{"compound": "the reaction cyclo[CCH(O)CCHCHCH]* → CCHCHCHCCHO* on Mo(111)", "method": "rev-vdW-DF2", "remark": "this method missed its lab check", "E_TS − E_IS, with the adsorbed reactant as initial state [eV]": 0.88}
{"compound": "scission of surface-bound CHNC into surface-bound CH and CN on Ru(10-11)", "method": "r2SCAN+rVV10//rev-vdW-DF2", "remark": "the same calculation in rev-vdW-DF2 missed its lab check", "E_TS − E_IS, with the adsorbed reactant as initial state [eV]": 0.32}